DFT results

When orthorhombic C$_{5}$H$_{7}$I$_{2}$N$_{5}$ (Pnma, orthorhombic) is calculated with r²SCAN+D3(BJ)+SOC, the formation energy per atom is -0.2 eV atom⁻¹. We ran WC on Ni3Al5 (C2/m) (remark: doubtful: it includes the strain energy of another functional's geometry) and found that its formation energy per atom is -0.4 eV atom⁻¹. When In7P6Sb (Cm) is calculated with DFT (PBEsol), the formation energy per atom is -0.2 eV atom⁻¹. When trigonal Hg$_{3}$SSe$_{2}$ (P3m1, trigonal) is calculated with DFT (PBEsol), the formation energy per atom is -0.2 eV atom⁻¹. When orthorhombic Ta$_{2}$Nb$_{3}$Ag (Cmmm, orthorhombic) is calculated with MACE-MPA-0 (machine-learned potential), the formation energy per atom is 0.1 eV atom⁻¹. When cubic Cs$_{2}$SiH$_{6}$ (Fm$\bar{3}$m, cubic) is calculated with RPA@r²SCAN, the formation energy per atom is -0.3 eV atom⁻¹. When trigonal HgMnSeTe (P3m1, trigonal) is calculated with DFT (PBEsol), the formation energy per atom is -0.1 eV atom⁻¹. When orthorhombic NiZn$_{2}$Cu$_{5}$ (Pmmm, orthorhombic) is calculated with PET-OMat-S (machine-learned potential), the formation energy per atom is -0.1 eV atom⁻¹. We ran DFT (r2SCAN) on tetragonal SrPO$_{3}$ (I4/mmm, tetragonal) and found that its formation energy per atom is -2.2 eV atom⁻¹. We ran TM on WSn2S5Se (Cm) (remark: doubtful: it includes the strain energy of another functional's geometry) and found that its formation energy per atom is -0.5 eV atom⁻¹. We ran DFT (PBEsol) on hexagonal Mg$_{4}$Nb$_{2}$S$_{9}$ (P6$_{3}$/m, hexagonal) and found that its formation energy per atom is -1.1 eV atom⁻¹. We ran DFT (PBEsol) on Mg3GeZn3O7 (R3m) and found that its formation energy per atom is -1.9 eV atom⁻¹. We ran hybrid DFT (HSE06) on monoclinic Hf$_{5}$Ir (C2/m, monoclinic) and found that its formation energy per atom is -0.3 eV atom⁻¹. When rhombohedral CSe$_{2}$ (R$\bar{3}$c, rhombohedral) is calculated with rev-vdW-DF2, the formation energy per atom is 0.7 eV atom⁻¹. We ran r²SCAN-L on IrCoCu2Al6 (P-3m1, No. 164) (P-3m1 order with 33% unlike pairs) (remark: doubtful: it includes the strain energy of another functional's geometry) and found that its formation energy per atom is -0.5 eV atom⁻¹. When hexagonal Ti$_{4}$HfSiN$_{2}$ (P$\bar{6}$m2, hexagonal) is calculated with vdW-DF3-opt2, the formation energy per atom is -1.2 eV atom⁻¹. When trigonal V$_{4}$TiSSe$_{9}$ (P3m1, trigonal) is calculated with rVV10, the formation energy per atom is -0.8 eV atom⁻¹. When rhombohedral CdZn$_{6}$S$_{7}$ (R3m, rhombohedral) is calculated with DFT (PBEsol), the formation energy per atom is -0.8 eV atom⁻¹. When CuZnTe2 (P3m1) is calculated with SevenNet-l3i5 (machine-learned potential), the formation energy per atom is -0.2 eV atom⁻¹. We ran PET-MAD-S 1.6 (machine-learned potential) on BaGeBi2 (Cmcm) (remark: doubtful: it relaxed to a cell whose proportions differ from the given one's by over 8%) and found that its formation energy per atom is -0.4 eV atom⁻¹. We ran SevenNet-l3i5 (machine-learned potential) on rhombohedral Cu$_{3}$TeS$_{3}$F (R3m, rhombohedral) and found that its formation energy per atom is -0.4 eV atom⁻¹. We ran MACE-MPA-0 (machine-learned potential) on RuCrCoGa (F-43m) and found that its formation energy per atom is -0.1 eV atom⁻¹. We ran MS-B86bl on Ta2NbB4 (Immm) (remark: doubtful: it includes the strain energy of another functional's geometry) and found that its formation energy per atom is -0.8 eV atom⁻¹. When tetragonal CdIr$_{2}$Ga$_{2}$ (P4/mbm, tetragonal) is calculated with DFT (PBEsol), the formation energy per atom is -0.3 eV atom⁻¹. When scheelite-type LuAsO$_{4}$ is calculated with DFT (PBEsol), the formation energy per atom is -2.4 eV atom⁻¹. We ran optB88-vdW on trigonal PbHg$_{3}$SSe$_{3}$ (P3m1, trigonal) and found that its formation energy per atom is -0.2 eV atom⁻¹. We ran MACE-MPA-0 (machine-learned potential) on monoclinic PdPtTi$_{2}$ (Pm, monoclinic) (remark: doubtful) and found that its formation energy per atom is -0.8 eV atom⁻¹. When monoclinic V$_{3}$NiO$_{8}$ (Cm, monoclinic) is calculated with hybrid DFT (HSE06), the formation energy per atom is -2.2 eV atom⁻¹. When Pd5Cd (C2/m) is calculated with PET-OMat-S (machine-learned potential), the formation energy per atom is -0.2 eV atom⁻¹. When stannite Cu$_{2}$CdSnS$_{4}$ (I$\bar{4}$2m, tetragonal) is calculated with TPSS (remark: doubtful: it includes the strain energy of another functional's geometry), the formation energy per atom is -0.4 eV atom⁻¹. We ran TM on cubic TlCuF$_{3}$ (Pm$\bar{3}$m, cubic) and found that its formation energy per atom is -1.7 eV atom⁻¹. We ran rVV10 on monoclinic Bi$_{2}$InSbTe$_{6}$ (Pm, monoclinic) and found that its formation energy per atom is -0.2 eV atom⁻¹.